the reaction 19/2 HfSi(s) + HfCpCl3(g) → 19/4 HfSi2(s) + 5 HfC(s) + 3/4 HfCl4(g) + 5/2 H2(g)
functional: r2SCAN+rVV10//rev-vdW-DF2
remark: this method missed its lab check, putting depositions too far uphill
electronic energy change of the reaction, ΔE: -2.23 eV
ΔG$_{rxn}$ (200 °C, each gas at 1 bar): -4.13 eV
ΔG$_{rxn}$ (300 °C, each gas at 1 bar): -4.37 eV
ΔG$_{rxn}$ (400 °C, each gas at 1 bar): -4.62 eV

InGaZnO$_{4}$ (amorphous), reaction Zn-O + HCl → Zn-Cl + H-O of one molecule with one Zn-O bond, at one 1.92 Å bond picked for a low transition state, with the attacked Zn bonded to 4 O, and the leaving O to 2 Ga and 1 Zn at angles of 122° and 123° to the bond
functional: r2SCAN+rVV10
remark: this method missed its lab check on reaction energies; a learned potential made the glass; other bonds change too; the search is unsure in glasses with a metal; the molecule falls apart with no barrier; the attacked bond doesn't fully break; the energy may include a settling of the glass
reaction Gibbs energy at 25 °C and 1 bar partial pressure of each gas: 0.04 eV
reaction Gibbs energy at 400 °C and 1 bar partial pressure of each gas: 0.64 eV
reaction Gibbs energy at 900 °C and 1 bar partial pressure of each gas: 1.42 eV

a-InGaZnO (In:Ga:Zn = 5:1:6), O atom (bonded to 2 In and 2 Zn; 3.07 Å from the defect) at an O vacancy with one H 2.5 Å away (charge -1; as H on metal; the missing O was bonded to 2 In and 2 Zn; the metals nearest to the vacant site are In at 1.6 Å, In at 1.9 Å, In at 2.5 Å, Zn at 2.5 Å and Zn at 2.8 Å)
functional: LAK on r2SCAN geometries
remark: such values missed their lab check; a learned potential made the glass; it may ionize in a larger cell; metals trap two of the electrons, and in HSE06 such forms are almost never as stable as charge +1; includes a lasting rearrangement of the glass; the sign means little, as η is near 1
C_Q(¹⁷O): 2.55 MHz

interstitial hydrogen near the 4H-SiC(0001)/Al$_{2}$O$_{3}$ interface, 0.4 Å into the amorphous Al2O3 from interface 2, the C face, (000-1), of 4H-SiC against Al2O3, bonded to 1 C at charge +1, bonded to 1 C at charge -1
functional: r²SCAN
remark: one site in one model; shallow levels aren't counted; includes a wider rearrangement of the stack
stable net charge throughout the forbidden gap of the 4H polytype of SiC: -1 e

the aqueous cleavage of the Ta-O bond of TaO(OH)2-OTaO(OH)2 (a cluster model of Ta2O5) by HF, 3 further explicit waters, etchant at 1 mol/L, a path on which the metal first binds the new group
functional: PBE0-D3(BJ)/SMD//B3LYP-D4
remark: this method missed its lab check; the change with temperature is unreliable; the metal has fewer neighbors than in many solids, so may react far more easily than its film; the metal may hold too few waters; ωB97M-V's barriers on metals are below measured ones; forms with a further bridge, which can be much lower, were left out
log10 k (Eyring, per bond, k in s⁻¹, 80 °C, 1 M etchant): 2.8

wurtzite GaN, As-B pair (As$_\text{N}$–B$_\text{Ga}$), net spin 0 μB at charge +2 and 1 μB at charge +1
functional: DD-r2SCAN
remark: such values missed their lab check
E$_{rel}$ (q = +2, from the q = +1 geometry): 0.70 eV
E$_{rel}$ (q = +1, from the q = +2 geometry): 2.07 eV

low-cristobalite SiO$_{2}$ (101) facet carrying trimethylsilyloxy groups at 2.4/nm² and OH at 2.4/nm², C atom (in a molecule with no bond to the surface; bonded to 3 H and O; one of 3 alike) of intact adsorbed Si(nPr)(OMe)3, coverage 0.61 per nm²
functional: r2SCAN ΔSCF on r2SCAN+rVV10 geometries
remark: not checked against measurements; one of several forms of this termination
core-level C 1s binding-energy shift (relative to C bonded to 3 H and O in gaseous Si(nPr)(OMe)3, a mean over 3 such atoms): -0.93 eV
initial-state part of the C 1s shift (relative to C bonded to 3 H and O in gaseous Si(nPr)(OMe)3, a mean over 3 such atoms): 0.14 eV
final-state (screening) part of the C 1s shift (relative to C bonded to 3 H and O in gaseous Si(nPr)(OMe)3, a mean over 3 such atoms): -1.07 eV

alpha-Al2O3 (space group R-3c), Ge on Al's site next to N on O's site, in its lowest form at each charge
functional: HSE06
remark: the pair may not be bound; its two charges lie on unlike sites or axes; not checked against measurements
(0/-2) charge transition level above the VBM at -1.5% hydrostatic volume change: 6.618 eV
(0/-2) charge transition level above the VBM at +1.5% hydrostatic volume change: 6.304 eV
Fermi level above E$_{V}$ at which the stable charge state changes between 0 and -2, with -2% biaxial strain in the (001) plane: 6.828 eV
Fermi level above E$_{V}$ at which the stable charge state changes between 0 and -2, with +2% biaxial strain in the (001) plane: 5.879 eV
Fermi level above E$_{V}$ at which the stable charge state changes between 0 and -2, for the lowest-energy defect orientation at -1% strain under uniaxial stress along [100]: 6.519 eV
Fermi level above E$_{V}$ at which the stable charge state changes between 0 and -2, for the lowest-energy defect orientation at +1% strain under uniaxial stress along [100]: 6.353 eV

a-InGaZnO (In:Ga:Zn = 2:3:1), O atom (neighbours Ga at 1.82 Å (which has 4 O), Ga at 1.87 Å (4 O), Ga at 2.00 Å (4 O); 2.47 Å from the defect) at an O vacancy holding one H (charge -1; as H on metal; the missing O was bonded to 1 In, 2 Ga and 1 Zn; nearest metals In at 1.6 Å, Ga at 2.0 Å, Ga at 2.1 Å, Zn at 2.7 Å and Ga at 3.5 Å)
functional: r2SCAN ΔSCF
remark: not checked against measurements; a learned potential made the glass; it may ionize in a larger cell; metals trap two of the electrons, and in HSE06 such forms are almost never as stable as charge +1; without the cell's charged background, about 0.2 eV higher per unit of positive charge
O 1s core-level binding energy shift relative to the O average in the defect-free film: 0.34 eV

amorphous In-Ga-Zn oxide (In:Ga:Zn = 3:2:1), 10 non-hydroxyl O atoms (those within 4 Å of the defect) at interstitial H (charge -1; as a hydroxyl; nearest metals Ga at 2.4 Å, In at 2.8 Å, In at 3.0 Å, In at 3.2 Å and Ga at 3.2 Å)
functional: r²SCAN
remark: not checked against measurements; a learned potential made the glass; it may ionize in a larger cell; metals trap two of the electrons, and in HSE06 such forms are almost never as stable as charge +1; includes a lasting rearrangement of the glass; without the cell's charged background, about 0.2 eV higher per unit of positive charge
average initial-state O 1s core-level binding energy shift relative to the same atoms in the defect-free structure: -0.10 eV

F adsorbed on clean ZrN(100), coverage 7.2 nm⁻², 0.84 nm² cell
functional: r2SCAN+rVV10
back bonds broken per computational cell: 0

surface-bound NiCl$_{2}$ on aluminum-terminated NiAl(100)
functional: rev-vdW-DF2
remark: this method missed its lab check on binding energies
harmonic-oscillator adsorption free energy at 10 Pa, 200 °C: -4.22 eV
harmonic-oscillator adsorption free energy at 10 Pa, 300 °C: -3.95 eV
harmonic-oscillator adsorption free energy at 10 Pa, 400 °C: -3.69 eV

a-InGaZnO (In:Ga:Zn = 2:1:3), Zn atom (bonded to 3 O; to 4 O without the defect; 1.68 Å from the defect) at an O vacancy (charge 0; the missing O was bonded to 1 In, 1 Ga and 1 Zn; nearest metals Ga at 1.7 Å, Zn at 1.7 Å, In at 2.2 Å, In at 3.0 Å and Zn at 3.3 Å)
functional: HSE06 on r2SCAN geometries
remark: such values missed their lab check; a learned potential made the glass
C_Q (e²qQ/h) of ⁶⁷Zn: -10.6 MHz

grain-boundary Mo in bcc W, S3 (112)[1$\bar{1}$0] symmetric tilt boundary, most stable site, one solute atom per 0.74 nm²
functional: r²SCAN
distance between the molybdenum solute and its closest tungsten neighbor: 2.71 Å
Bader partial charge of the Mo impurity atom: 0.13 e
V$_{Voronoi}$ of the Mo solute: 16.2 Å3

S at the site of a nitrogen dangling bond with three Ga neighbours, near the interface of a HfO$_{2}$ on GaN(0001) stack, 1.2 Å into the GaN from interface 2, the N face, (000-1), of GaN against HfO2
functional: HSE06
remark: one site in one model
total spin moment in charge state 0: 0.00 μ_B
shortest interatomic distance from the S atom to a bonded neighbour, Ga, charge state 0: 2.261 Å
Q(S) from IAO analysis, charge state 0: -0.24 e

β-Si$_{3}$N$_{4}$ (space group P6$_{3}$/m), Mg-H pair (Mg$_\text{Si}$–H$_\text{i}$), net spin 1 μB at charge -2 and 0 μB at charge -3
functional: HISS + one-dimensional multiphonon theory with HSE06 coupling
remark: one charge is never the lowest (negative U); it has rearranged away from the named sites; the pair isn't bound at some charges; one vibration describes it poorly; the repulsion is overstated; depends on where the coupling is taken; such values missed their lab check badly, and real capture can be far faster
σ$_{n}$ (direct multiphonon, 300 K, q = -2): 2.9e-21 cm²

antiparallel ZnBr$_{2}$/SnSe$_{2}$ heterobilayer (CdI$_{2}$-type ZnBr$_{2}$ on top) in AbC AcB stacking, sites lettered from the bottom, anions in capitals, strained to a common lattice
functional: r2SCAN+rVV10
remark: not checked against measurements
valence band edge relative to the vacuum level above the top surface (at 0.24 of the distance from Γ to M): -6.144 eV
contribution of layer 1 from the bottom to the valence band maximum: 100 %
contribution of layer 2 from the bottom to the valence band maximum: 0.00 %
CBM energy at the M point referenced to the top-surface vacuum level: -5.069 eV
fraction of the CBM probability density in layer 1 from the bottom: 98 %
fraction of the CBM probability density in layer 2 from the bottom: 2 %

fluorinated m-HfO$_{2}$($\bar{1}$11) with 18.3 F/nm², reaction Hf(C2H5)2* + F* + C2H6(g) → Hf(C2H5)3* + HF(g) at a top Hf atom (originally bonded to 6 F; already out on the surface, 6.3 Å from its lattice site), in a rebuilt form of the surface, 1.31 nm² cell
functional: RPBE//r2SCAN+rVV10
remark: not checked against measurements; the surface has many rebuilt forms, and lower ones may exist; the surface is metastable, as it has a lower form
reaction energy of ligand uptake: 2.79 eV

a-InGaZnO (In:Ga:Zn = 4:1:1), In atom (bonded to 4 O at 2.03 to 2.13 Å), defect-free, quenched sample 7
functional: HSE06 on r2SCAN geometries
remark: such values missed their lab check, which had only other elements; a learned potential made the glass
nuclear quadrupole interaction constant C_Q(¹¹⁵In): -254 MHz

R3m phase of InGaZnO$_{4}$ with lanthanum impurities occupying 6.25% of the zinc lattice sites (7.7×10²⁰ per cm³), crystal with Ga and Zn in separate layers, periodic array of neutral dopants, at the undoped r2SCAN lattice, no spin-orbit coupling
functional: LAK on r2SCAN geometries
remark: not checked against measurements
Fermi energy above the conduction band edge for jellium doping of the pure host to the same electron density: 0.973 eV

Rh(MeCp)(chd) adsorbed on Rh(111) precovered with 5.7 NH per nm², 1.57 nm² cell, chd: 1,3-cyclohexadiene
functional: optB88-vdW//rev-vdW-DF2
remark: the same calculation in rev-vdW-DF2 missed its lab check on clean surfaces; it binds differently on the clean surface
change in E$_{ads}$ with respect to the pristine surface (positive = less strongly bound): 0.33 eV

amorphous Ga-Zn oxide (Ga:Zn = 1:5), Zn atom (bonded to 4 O; 2.33 Å from the defect) at an O vacancy holding two H (charge +2; as one H on metal and a hydroxyl; the missing O was bonded to 4 Zn; nearest metals Zn at 1.9 Å, Zn at 1.9 Å, Zn at 2.3 Å, Zn at 2.9 Å and Zn at 3.1 Å)
functional: HSE06 on r2SCAN geometries
remark: such values missed their lab check; a learned potential made the glass
C_Q (e²qQ/h) of ⁶⁷Zn: 25.1 MHz

NbN (space group Fm$\bar{3}$m), under a constant hydrostatic pressure of 4 GPa, in tension along [111], other stresses relaxed, stress and strain counted from the hydrostatic state
functional: r²SCAN
remark: in r2SCAN the structure is unstable, or nearly so, even before it's strained
ΔH at tensile strain ε = 1%: 0.6 meV atom⁻¹
ΔH at tensile strain ε = 2.5%: 3.8 meV atom⁻¹
ΔH at tensile strain ε = 5%: 15.9 meV atom⁻¹
ΔH at tensile strain ε = 7.5%: 35.8 meV atom⁻¹
ΔH at tensile strain ε = 10%: 61.9 meV atom⁻¹
ΔH at tensile strain ε = 12.5%: 91.3 meV atom⁻¹

WSe$_{2}$ multilayer of 6 layers in the AbA BcB CaC BcB CaC BcB stacking order, sites lettered from the bottom, anions in capitals
functional: rev-vdW-DF2
remark: not checked against measurements
valence band maximum with respect to the top-surface vacuum level: -5.050 eV
conduction-band minimum (CBM) measured from the upper-surface vacuum level: -4.015 eV